First-principles data

monoclinic ZrO₂ in P2₁/c, Zr-site Sc neighboring an O-site vacancy, charge 0, spin 1/2, on the O site with 3 Zr at a mean 2.09 Å, about C1 symmetry, nucleus: Zr with 7 O at 2.06 to 2.27 Å, 3.4 Å from the atom with the most spin / PBEsol on HSE06 geometries (remark: hardly checked against measurements for such a metal; much of the isotropic part may be the PAW potential's error; the isotropic part is numerically unsure by about 3 MHz; the orbital term is left out, and may be large; the isotropic part lacks core polarization) / a_iso(⁹¹Zr) -8.68 MHz